Computed values

1. Au2Rb2Se4Th in C2/m: r2SCAN+rVV10 Au-site V_zz 19.4 ×10²¹ V/m², EFG asymmetry parameter η at the Au site 0.09
2. AuInNb4 in Cmmm: r2SCAN meta-GGA Au-site V_zz 25.1 ×10²¹ V/m², EFG asymmetry parameter η at the Au site 0.82, Au NQCC (absolute value) 333 MHz, highest ν_NQR(Au) 184 MHz
3. Au2La2Ni15 in R-3m: r2SCAN meta-GGA Au-site V_zz 15.8 ×10²¹ V/m², EFG asymmetry parameter η at the Au site 0.00
4. Mg3PtY in P2_1/m: r2SCAN meta-GGA Pt-site V_zz 22.6 ×10²¹ V/m², EFG asymmetry parameter η at the Pt site 0.77
5. Au2Ba8IrZn in P2/m: r2SCAN meta-GGA Ir-site V_zz -2.67 ×10²¹ V/m², EFG asymmetry parameter η at the Ir site 0.78, Ir NQCC (absolute value) 52.6 MHz, highest ν_NQR(Ir) 28.9 MHz, Au-site V_zz 3.83 ×10²¹ V/m², EFG asymmetry parameter η at the Au site 0.22
6. ordered Mg1.5Zn0.5Au in P4/mmm: r2SCAN meta-GGA Au-site V_zz -2.96 ×10²¹ V/m², EFG asymmetry parameter η at the Au site 0.00, Au NQCC (absolute value) 39.1 MHz, highest ν_NQR(Au) 19.6 MHz
7. Sr2AgAuSb2 in P-6m2: r2SCAN+rVV10 Au-site V_zz 38.0 ×10²¹ V/m², EFG asymmetry parameter η at the Au site 0.00, Au NQCC (absolute value) 502 MHz, highest ν_NQR(Au) 251 MHz
8. Al2IrMn in I4/mmm: r2SCAN meta-GGA Ir-site V_zz 17.3 ×10²¹ V/m², EFG asymmetry parameter η at the Ir site 0.00
9. Cl5Hg2K in Cmcm: r2SCAN+rVV10 Hg-site V_zz 6.72 ×10²¹ V/m², EFG asymmetry parameter η at the Hg site 0.72
10. AuGaH6Rb2 in Cm: r2SCAN meta-GGA Au-site V_zz -101 ×10²¹ V/m², EFG asymmetry parameter η at the Au site 0.02
11. GaMgNiPt in I-4m2: r2SCAN meta-GGA Pt-site V_zz 9.99 ×10²¹ V/m², EFG asymmetry parameter η at the Pt site 0.00
12. AuPt2Ti in P4/mmm: r2SCAN meta-GGA Au-site V_zz 14.6 ×10²¹ V/m², EFG asymmetry parameter η at the Au site 0.00, Au NQCC (absolute value) 193 MHz, highest ν_NQR(Au) 96.4 MHz
13. La3MgPt in C2/m: r2SCAN meta-GGA Pt-site V_zz 16.0 ×10²¹ V/m², EFG asymmetry parameter η at the Pt site 0.12
14. Sr2IrZn6 in P-3m1: r2SCAN meta-GGA Ir-site V_zz -1.49 ×10²¹ V/m², EFG asymmetry parameter η at the Ir site 0.00
15. AuBaGaPt3 in P-6m2: r2SCAN meta-GGA Au-site V_zz -28.5 ×10²¹ V/m², EFG asymmetry parameter η at the Au site 0.00, Au NQCC (absolute value) 377 MHz, highest ν_NQR(Au) 189 MHz
16. CaRh2IrGa4 in R-3m: r2SCAN meta-GGA Ir-site V_zz -2.34 ×10²¹ V/m², EFG asymmetry parameter η at the Ir site 0.00, Ir NQCC (absolute value) 46.2 MHz
17. Sc2Rh2Au in P4/mbm: r2SCAN meta-GGA Au-site V_zz 31.8 ×10²¹ V/m², EFG asymmetry parameter η at the Au site 0.00, Au NQCC (absolute value) 420 MHz, highest ν_NQR(Au) 210 MHz
18. Na2IrAgH6 in P-3m1: r2SCAN meta-GGA Ir-site V_zz 12.1 ×10²¹ V/m², EFG asymmetry parameter η at the Ir site 0.00
19. Ge4La3Ni2Pt2 in Immm: r2SCAN meta-GGA Pt-site V_zz 42.2 ×10²¹ V/m², EFG asymmetry parameter η at the Pt site 0.32
20. Pd4PtZn5 in P4/mmm: r2SCAN meta-GGA Pt-site V_zz 14.5 ×10²¹ V/m², EFG asymmetry parameter η at the Pt site 0.00
21. Ru5Pt4 in I4/mmm: r2SCAN meta-GGA Pt-site V_zz -2.38 ×10²¹ V/m², EFG asymmetry parameter η at the Pt site 0.96
22. HfNiPdPt in Pmmm: r2SCAN meta-GGA Pt-site V_zz -14.6 ×10²¹ V/m², EFG asymmetry parameter η at the Pt site 0.30
23. Au2SiTe4 in I-42m: r2SCAN+rVV10 Au-site V_zz -7.08 ×10²¹ V/m², EFG asymmetry parameter η at the Au site 0.00, Au NQCC (absolute value) 93.6 MHz, highest ν_NQR(Au) 46.8 MHz, Si-site V_zz -0.10 ×10²¹ V/m²
24. Y5Sc4Pt4 in I4/m: r2SCAN meta-GGA Pt-site V_zz 18.1 ×10²¹ V/m², EFG asymmetry parameter η at the Pt site 0.06